Simulation summary

compound	symmetry	system	functional	remark	result
reaction Rh(MeCp)(chd)* → Rh(chd)* + (MeCp)* on Rh(111) precovered with 7.6 CO per nm²	-	1.57 nm² cell, chd: 1,3-cyclohexadiene	harmonic transition-state theory on rev-vdW-DF2	this method missed its lab check on clean surfaces' barriers; the saddle is mainly another motion than the bond's breaking; may be too fast, as any rise to the separated fragments isn't counted	log10 of the forward rate constant in s⁻¹ (200 °C) 8.3; log10 of the forward rate constant in s⁻¹ (300 °C) 9.0; log10 of the forward rate constant in s⁻¹ (400 °C) 9.5
4H-SiC	-	nearest-neighbor Mg(Si)–Ga(Si) pair, 4H polytype, charge -1, spin 1, on the hexagonal site of Si and the quasi-cubic site of Si, about C1 symmetry, nucleus: Si with 4 C at 1.85 to 1.89 Å, 3.76 Å from the atom with the most spin	PBEsol on HSE06 geometries	the ground state is unsure	net spin on the atom (in its Voronoi cell) 0.007 electrons
bare monoclinic-phase ZrO2 (-111) substrate	-	surface Zr atom (bonded to 6 O, and to F of the adsorbate; 1.2 Å below the adsorbate-free surface's top heavy atom) beside intact adsorbed SF6, at a coverage of 0.75/nm²	r2SCAN on r2SCAN+rVV10 geometries	-	Bader charge of Zr (ground state) 2.64 e; Bader charge of Zr (with the core hole, counting its charge) 2.68 e
clean AlN(10-10)	-	Ta atom (bonded to 5 Cl, and to 2 N of the surface) of intact adsorbed TaCl5, at a coverage of 1.08/nm²	PBEsol ΔSCF on r2SCAN+rVV10 geometries	not checked against measurements; partly dissociated, with a bond stretched by over 18%; at best metastable, as a reacted form is lower; less sure, as electrons probably drifted into a level that the hole pulls down; less sure for a transition metal in a compound	core-level Ta 4f7/2 binding-energy shift (relative to Ta bonded to 5 Cl in gaseous TaCl5) -2.41 eV
α-Al2O3	R-3c, #167	nearest-neighbor V(Al)–C(Al) pair, charge +3, spin 5/2, about C1 symmetry, nucleus: O with 4 Al at 1.87 to 1.98 Å, 9.23 Å from the atom with the most spin	r2SCAN on HSE06 geometries	-	quadrupole coupling eQVzz/h of ¹⁷O 3.11 MHz; net spin on the atom (in its Voronoi cell) 0.152 electrons
non-polar orthorhombic (Pbcn) HfO2 with Sr on 6.25% of the cation sites and compensating vacancies on 3.12% of the O sites, with the dopants filling adjacent cation planes in turn, normal to the polar phase's c axis	-	stress-free, Hf30Sr2O62 cell	r2SCAN+rVV10	-	volume per cation site 36.50 Å³
monoclinic InGaZnO4	P2/m, #10	nearest-neighbor V(Ga)–Al(Zn) pair, ordered cation arrangement, net magnetization 1 μB (q = +1), 0 μB (q = 0)	HISS + one-dimensional multiphonon theory with HSE06 coupling	one charge is never the lowest (negative U); from an extrapolated curve; other routes probably dominate; such values missed their lab check badly, and real capture can be far faster	direct multiphonon capture cross-section at 300 K (hole capture at charge 0) 5.6e-17 cm²
Si on Hf's site near the interface of orthorhombic Hf0.5Zr0.5O2(100) on amorphous SiO2	-	4.5 Å into the orthorhombic Hf0.5Zr0.5O2 from interface 1, at a site bonded to 7 O	HSE	one site in one model; a metastable level; this method missed its lab check	transition level above valence band of orthorhombic Hf0.5Zr0.5O2 (0/-1) 5.18 eV; transition level below conduction band of orthorhombic Hf0.5Zr0.5O2 (0/-1) 0.39 eV; transition level above valence band of amorphous SiO2 (0/-1) 5.81 eV; transition level below conduction band of amorphous SiO2 (0/-1) 1.66 eV; transition level above valence band of orthorhombic Hf0.5Zr0.5O2 (-1/-2) 4.84 eV; transition level below conduction band of orthorhombic Hf0.5Zr0.5O2 (-1/-2) 0.73 eV
hydroxylated wurtzite ZnO(0001), with 5.6 bridging OH per nm²	-	surface Zn atom (bonded to 4 O, and to O of the adsorbate; 1.1 Å below the adsorbate-free surface's top heavy atom; one of 2 alike) beside the adsorbed product of the step OH* + MeOH → OMe* + H2O, coverage 0.92 per nm²	r2SCAN ΔSCF on r2SCAN+rVV10 geometries	the slab has an unscreened polarization field; the slab's own field lowers the top's lines by roughly 0.2 eV against the substrate's; the product may have lower forms	core-level Zn 2p3/2 binding-energy shift (relative to the substrate's own line) 0.42 eV; initial-state part of the Zn 2p3/2 shift (relative to the substrate's own line) 0.10 eV
lutetium-doped Hf0.5Zr0.5O2, monoclinic P21/c polymorph, 6.25% cation-site substitution, 1.56% of O sites vacant as compensation	-	epitaxially strained to the (001) plane of the polar phase at +2% biaxial strain, in its own lowest-energy orientation, single Hf15Zr15Lu2O63 SQS	HSE06 on r2SCAN+rVV10 geometries	not checked against measurements	energy relative to the polar Pca21 film -88.6 meV per formula unit
acid dissociation [Ba(C4H5O6)(H2O)8]⁺ ⇌ [Ba(C4H4O6)(H2O)6] + 2 H2O + H⁺ in water	-	ligand, in any protonation state: L-tartrate	ωB97M-V/SMD//B3LYP-D4 with 12 explicit outer waters	this method missed its lab check; the method's mean absolute error on like measurements is 1.6 log units	pKa at 25 °C 0.4; standard Gibbs energy of reaction at 25 °C 2.3 kJ/mol
amorphous organosilicate dielectric (SiCOH) averaging 0.33 methyl groups per silicon atom (simulated as Si30C10O55H30)	-	reaction Si-CH3 + CH3OH → Si-OCH3 + CH4 of one molecule with one Si-CH3 bond, single site chosen for a low-energy product: bond length 1.83 Å, Si under attack with 3 O and 1 C neighbors, departing C with 3 H and 1 Si neighbors and angles to the bond of 110°, 111° and 112°	r2SCAN+rVV10	the glass is a bond-switching model	zero-point correction to the energy of the molecule beside the bond before it reacts (relative to the free gas and the empty glass) 0.05 eV; zero-point correction to the transition-state energy (relative to the free gas and the empty glass) -0.02 eV; zero-point correction to the reaction energy (from the free gas and the empty glass, with the by-product removed to the gas) -0.02 eV
Sb substituted at the Ti position in non-crystalline TiSi	-	averaged over sites	r²SCAN	a learned potential made the glass	Bader charge of Sb -0.44 e; Bader volume of Sb 22.6 Å³; magnetic moment of Sb 0 μB; distance from Sb to its nearest atom 2.66 Å
bare Ru(0001)	-	band of the rock of CH3 bonded to Si (mixed with the rock of CH3 bonded to Ru and Si; the lower in wavenumber of 2 such; one mode per cell) at the reacting site before the step SiMe3* → SiMe2* + Me* (earlier: SiMe3(NMe2) dissociates at its bond to NMe2), 1.0 nm² cell	GGA-PBEsol	not checked against measurements	infrared intensity (per cell, field normal to the surface) 1.2 km/mol
TiCl4* + H* → TiCl3* + HCl* on Si-terminated C54-TiSi2(111) at a precoverage of 17.6 H/nm²	-	in-plane cell area 1.36 nm²	RPBE//rev-vdW-DF2	the layer has a lower arrangement that the search missed; the barrier may be too high, as the path starts above the reactants' lowest state; the surface itself rearranges; the layer rearranges into a higher form than its reference, and a lower one may exist; the search may have missed a lower arrangement of the layer; may include a further rebuilding of the surface; it binds differently on the clean surface	energy of the transition state less that on the clean surface, both relative to the gas 0.86 eV
Al substituting for Si close to the interface of SiO2 with the polar 4H-SiC surfaces	-	interface 1: SiO2 on the (0001) Si-polar face of 4H-SiC, site 3.2 Å into the 4H-SiC, 4 C neighbours	HSE	one site in one model; a charge may be bound only by the small cell; this method missed its lab check	vertical level above valence band of 4H-SiC (charge 0 to -1) 0.36 eV; relaxation energy after the vertical transition (charge 0 to -1) 0.19 eV; mass-weighted displacement ΔQ between the charge states (0/-1) 0.7 amu^½ Å
B-Nb2O5	C2/c, #15	La(Nb) center	HSE	a charge may not be stable	emission width at 300 K (electron capture at charge +1) 0.83 eV
a bilayer of boron phosphide on MoSSe (S-Mo-Se from the bottom) midway between AbA Bc and AbA Ca stacking	-	sites lettered from the bottom, anions in capitals, strained to a common lattice	optB86b-vdW	not checked against measurements; sensitive to the choice of valence shells	energy relative to AbA Bc stacking 29.77 meV per unit cell; interlayer spacing between the facing atomic planes 3.540 Å
monoclinic HfO2	P21/c	Al on Hf's site next to W on Hf's site, charge 0, spin 1/2, about C1 symmetry, nucleus: W with 7 O at 1.93 to 2.20 Å, part of the defect and with the most spin	r2SCAN on HSE06 geometries	-	net spin on the atom (in its Voronoi cell) 0.727 electrons
amorphous In-Ga-Zn-O (In:Ga:Zn = 3:1:2)	-	O atom (bonded to 1 In, 1 Ga and 1 Zn; to 2 In, 1 Ga and 1 Zn without the defect; 2.88 Å from the defect) at an O vacancy (charge 0; the missing O was bonded to 2 In, 1 Ga and 1 Zn; nearest metals In at 1.7 Å, Ga at 1.8 Å, In at 2.7 Å, Zn at 2.7 Å and Ga at 3.6 Å)	r²SCAN	not checked against measurements; a learned potential made the glass; with the core hole its sign may differ	initial-state O 1s binding-energy shift (relative to its element's mean in the defect-free film) 0.22 eV; initial-state O 1s binding-energy shift (relative to the same atom without the defect) -0.14 eV
amorphous indium-gallium oxide (1:2 In:Ga)	-	Ga atom (bonded to 4 O; 2.51 Å from the defect) at interstitial H (charge -1; as a hydroxyl; nearest metals Ga at 2.5 Å, In at 2.7 Å, Ga at 2.8 Å, Ga at 3.0 Å and In at 3.1 Å)	r²SCAN	not checked against measurements; a learned potential made the glass; metals trap two of the electrons, and in HSE06 such forms are almost never as stable as charge +1; without the cell's charged background, about 0.2 eV higher per unit of positive charge; with the core hole its sign may differ	initial-state Ga 1s binding-energy shift (relative to its element's mean in the defect-free film) -0.16 eV; initial-state Ga 1s binding-energy shift (relative to the same atom without the defect) 0.04 eV
nonpolar orthorhombic Pbcn polymorph of HfO2 at cation fractions of 6.25% Sr and 12.5% Ta	-	σ = 0, single SQS configuration, Hf26Ta4Sr2O64	r2SCAN+rVV10	not checked against measurements	shortest edge of the pseudocubic cell 4.940 Å; middle edge of the pseudocubic cell 5.197 Å; longest edge of the pseudocubic cell 5.647 Å
β-Si3N4(0001) surface terminated with 6.0 NH2 and 6.0 NH per nm²	-	band of the twist of NH2 bonded to Hf and Si (mixed with the wag of NH2 bonded to Hf and Si; the higher in wavenumber of 2 such; one mode per cell) at the reacting site after the step N-HfCl(NH2)2* + NH3 → N-Hf(NH2)3* + HCl (earlier: HfCl4 binds at N-H and loses Cl as HCl, then NH3 replaces the grafted group's Cl with NH2, releasing HCl (twice)), in-plane cell area of 1.5 nm²	GGA-PBEsol	such values missed their lab check in r2SCAN+rVV10; the product may have lower forms	harmonic wavenumber 1008 cm-1
acid hydrolysis of the Ta–O bond in the Ta2O5 cluster model TaO(OH)2-OTaO(OH)2 by aqueous H3O⁺	-	hydrolysis reaction, 2 additional explicit waters, etchant concentration 1 mol/L	r2SCAN-D4/SMD//B3LYP-D4	this method missed its lab check; rough, as its top isn't a saddle; the metal has fewer neighbors than in many solids, so may react far more easily than its film; the metal may hold too few waters; ωB97M-V's barriers on metals are below measured ones; forms with a further bridge, which can be much lower, were left out	Gibbs energy barrier at 25 °C (largest rise from the reactants or any minimum reached first) 55.4 kJ/mol; log10 of the Eyring rate per bond in s⁻¹ (25 °C, 1 mol/L of etchant) 3.1
HfO2/SiO2/Si(001)	-	O atom (bonded to 1 Si at 1.60 Å and 2 Hf at 2.17 to 2.39 Å; 3.5 Å from the defect's centre; 0.6 Å into the amorphous HfO2 from the SiO2/HfO2 interface nearest the channel's upper face) at an O vacancy (charge +2; 3.5 Å into the amorphous HfO2 from the SiO2/HfO2 interface nearest the channel's upper face) in a stack	HSE	one small model of the interface; atoms move off their sites; the defect has rebonded away from its first site	intrinsic-atomic-orbital (IAO) charge of O (ground state) -0.87 e
cubic Y2O3	Ia-3, #206	V(Y) center, Y site surrounded by 6 O atoms averaging 2.28 Å away, m_tot(q = +1) = 2 μB, m_tot(q = 0) = 1 μB	DD-r2SCAN	such values missed their lab check	vertical emission energy if radiative (electron capture at charge +1) 3.71 eV; vertical photoionization energy (electron release from charge 0) 6.34 eV
gaseous Rh(CH3O)F5	-	-	ωB97M-V//ωB97X-D3(BJ)	spin-contaminated; a ground state's spin is unsure	energy of the quartet relative to the doublet 0.1 kJ/mol
Nb4N3	I4/mmm	interstitial F, most stable site, F taken from F2 gas	r2SCAN+rVV10 on rescaled r2SCAN geometries	not checked against measurements; the lowest interstitial has a host atom off its site, which may take a high barrier to reach	solution energy (without zero-point energy) -1.19 eV; solution energy (with zero-point energy from r2SCAN) -1.18 eV
Al(CH3CH(CH2)CH3) adsorbed on Al-terminated D023-ZrAl3(110)	-	-	r2SCAN+rVV10//rev-vdW-DF2	the same calculation in rev-vdW-DF2 missed its lab check	formation energy (against Al(s), CH4(g) and H2(g)) 2.31 eV
H interstitial defect in the vicinity of the orthorhombic Hf0.5Zr0.5O2(100)/a-Al2O3 interface	-	0.9 Å into the orthorhombic Hf0.5Zr0.5O2 from interface 2, bonded to 1 O at charge +1, bonded to 1 Al + 1 Hf + 1 Zr at charge -1	HISS	one site in one model; the same calculation in HSE06 missed its lab check	transition level above valence band of orthorhombic Hf0.5Zr0.5O2 (+1/-1) 4.38 eV
additional manganese atom in the amorphous InGaZnO4 matrix	-	E_F − E_VBM = E_g/2	PBEsol on r2SCAN geometries	not checked against measurements; a learned potential made the glass	most stable charge state 4 e
rutile SnO2(110), hydroxylated with 4.7 terminal OH/nm² and 4.7 bridging OH/nm²	-	reaction OH* + H2O2 → OOH* + H2O (surface group's replacement), A = 1.29 nm² per surface cell	r2SCAN+rVV10	sensitive to the slab's thickness	length of the new Sn-O bond in the product 2.06 Å